Within PET-MAD-S 1.6 (machine-learned potential), GaInBi2 [No. 156] is found to have a formation energy from the elements of -0.03 eV/atom.

HfTi3Si4 [P21/m] (P21/m order with 40% unlike pairs) was studied in r2SCAN meta-GGA, where its formation energy from the elements equals -0.80 eV/atom.